DFT results

Sc4NS2 in Cmmm, #65 by r2SCAN meta-GGA => imaginary part of the interband dielectric function at 0.5 eV 36, imaginary part of the interband dielectric function at 0.75 eV 30, imaginary part of the interband dielectric function at 1 eV 30, imaginary part of the interband dielectric function at 1.25 eV 18, imaginary part of the interband dielectric function at 1.5 eV 15, imaginary part of the interband dielectric function at 2 eV 9.7
RhPd2PtGa2 in Pmc21 by r2SCAN meta-GGA => imaginary part of the interband dielectric function at 3 eV 11, imaginary part of the interband dielectric function at 5 eV 6.9
Sr2CuZn5 in Cmcm by r2SCAN meta-GGA => imaginary part of the interband dielectric function at 3 eV 6.5, imaginary part of the interband dielectric function at 5 eV 3.8
HfZrMnIr in F-43m, #216 by r2SCAN meta-GGA => imaginary part of the interband dielectric function at 3 eV 25, imaginary part of the interband dielectric function at 5 eV 11
VNi6Sn in P4/mmm, #123 by r2SCAN meta-GGA => imaginary part of the interband dielectric function at 0.5 eV 42, imaginary part of the interband dielectric function at 0.75 eV 77, imaginary part of the interband dielectric function at 1 eV 56, imaginary part of the interband dielectric function at 1.25 eV 67, imaginary part of the interband dielectric function at 1.5 eV 56, imaginary part of the interband dielectric function at 2 eV 31
Sc6RhAu5 in Cmmm by r2SCAN meta-GGA => imaginary part of the interband dielectric function at 0.5 eV 65, imaginary part of the interband dielectric function at 0.75 eV 25, imaginary part of the interband dielectric function at 1 eV 14, imaginary part of the interband dielectric function at 1.25 eV 8.2, imaginary part of the interband dielectric function at 1.5 eV 6.4, imaginary part of the interband dielectric function at 2 eV 5.2
Pd4AgZn15 in P4/mmm by r2SCAN meta-GGA => imaginary part of the interband dielectric function at 3 eV 8.6, imaginary part of the interband dielectric function at 5 eV 6.2
La3Pd2Al4 in C2/m by r2SCAN meta-GGA => imaginary part of the interband dielectric function at 0.5 eV 71, imaginary part of the interband dielectric function at 0.75 eV 52, imaginary part of the interband dielectric function at 1 eV 41, imaginary part of the interband dielectric function at 1.25 eV 32, imaginary part of the interband dielectric function at 1.5 eV 26, imaginary part of the interband dielectric function at 2 eV 17